Calculated properties

Crystal	Symmetry	Case	Functional	Remark	Result
Cs2WO2F4(010) surface	C2/m	12.3 Å thick layer	r2SCAN+rVV10	-	theoretical electronic band gap 2.9 eV
Sc2CoPt3Si4	P-4m2	Ga on the Si site (site 3 of 3), sublattice concentration 1/16	optPBE-vdW	-	average DOS within approximately ±0.4 eV of the Fermi level 0.507 states/eV per atom
KCuO2	Cmcm	(100) surface, 6.7 Å film	HSE06	-	surface energy σ 0.3 J/m^2
Pb3SnS3Se(11-20) surface	R3m	6.3 Å thick layer	HISS+SOC	doubtful: the cell's symmetry or starting geometry may have kept it from a lower structure	theoretical min. direct gap 1.119 eV